First-principles data

With ωB97X-D3(BJ), we obtain for the transition state for the gas-phase protolysis reaction VCl4 + CH3OH → V(CH3O)Cl3 + HCl (reaction path with 2S+1 = 2) a length of the forming H–Cl bond of 1.50 angstrom and a Mayer bond order (MBO) of the H–Cl bond being formed of 0.58. With ωB97X-D3(BJ), we obtain for the transition state for the gas-phase protolysis reaction VCl4 + HI → VCl3I + HCl (reaction path with 2S+1 = 2) a length of the forming H–Cl bond of 1.49 angstrom and a Mayer bond order (MBO) of the H–Cl bond being formed of 0.53. Calculations on the gas-phase adduct of WO2Cl2 with CH3CH2OH preceding protonolysis to WO2(CH3CH2O)Cl and HCl (spin-zero state) with ωB97X-D3(BJ) yield a distance between the H and Cl atoms that become bonded in the reaction of 2.42 angstrom and a MBO of the H–Cl bond that forms in the reaction of 0.04. With ωB97X-D3(BJ), we obtain for the transition state for the gas-phase protolysis reaction HfCl4 + HBr → HfBrCl3 + HCl (along the singlet reaction coordinate) a length of the forming H–Cl bond of 1.55 angstrom and a Mayer bond order (MBO) of the H–Cl bond being formed of 0.46.